Calculated properties

PBEsol+D3 gives Al5As3PSb (Cm) (remark: doubtful) an effective mass of electrons of 0.31 mₑ.
r2SCAN gives the (001) surface of CuP2 (P21/c) (6.9 Å film) a γ_surf of 1.36 J m-2.
PBEsol predicts that the Ni₂Co₃O₈(100) surface (C2/m, #12) (13.3 Å thick film) (remark: doubtful) has a γ_surf of 0.66 J m-2.
PBEsol gives the NiCoFe₃(110) surface (P4mm, #99) (6.9 Å thick film) a work function φ of 4.72 eV.
HSE06 predicts that a neutral Co-on-Sn antisite defect in BiSnCoLa₄ (P2₁/m, #11) (calculated in a cell of 28 atoms) has a N(E) within ~0.4 eV of EF of 0.502 states/eV per atom.
vdW-DF3-opt2 gives Nb₃Te₂Se₄ (P1, #1) a computed band gap of 0.00 eV.
r2SCAN predicts that NiMnNa₂O₄ (P2/m, #10) has a computed width of the largest electronic gap close to EF of 0.390 eV and a computed occupied-unoccupied gap of 0.390 eV.
vdW-DF-cx predicts that the (11-20) surface of TiNiAl2 (P3m1) (9.8 Å film) has a work function φ of 3.75 eV.
HSE06 predicts that the orthorhombic PtSi(110) surface (4.5 Å thick film) (remark: doubtful) has a N(E) within ~0.2 eV of EF of 0.296 states/eV per atom.
HSE06 predicts that As on the Zn site in ZnN₆ (C2, #5) (1-in-4 replacement) has a computed occupied-unoccupied gap of 2.007 eV, a net magnetic moment of the simulation cell (spin only) of 1 μB and a largest on-site spin moment of 0.256 μB.
r2SCAN predicts that Bi₂SSe₂ (C2/m, #12) has a unit cell dimension a of 7.147 Å, a lattice parameter b of 12.60 Å and a lattice constant c of 4.075 Å.
r2SCAN+SOC gives Nb on the vanadium site in Ir₃V (Pm3̄m, #221) (1-in-8 replacement) an energy of substitution of -0.39 eV.